DFT results

| Crystal | Space group | Case | Functional | Remark | Solution energy (against bulk Cr) [eV] |
|---|---|---|---|---|---|
| tungsten | Pm-3n | substitutional Cr impurity (Cr<sub>W</sub>), most favorable crystallographically distinct site | PBEsol on r2SCAN geometries | not checked against measurements | 0.27 |